Computed values

r²SCAN gives monoclinic Mn$_{3}$Pt$_{2}$Se$_{8}$ (C2/m, no. 12) a largest atomic moment of 4.32 μB, a magnetisation of 0.51 T, a size of the spin polarisation at Fermi level of 77 % and a lead of parallel spins over the best other order of 9 meV per magnetic atom.